Calculated properties

BAl$_{4}$As$_{4}$Sb (Imm2, no. 44) by r2SCAN -> formation energy -0.28 eV per atom